Within TM, MnFe2Co3 [P4/mmm] (+2.4% biaxial strain in the (110) plane) is found to have an average DOS within approximately ±0.2 eV of the Fermi level of 0.255 states/eV per atom, a spin polarization ratio near the Fermi energy of 46.34 % and a maximum atom-resolved spin moment of 3.286 μB.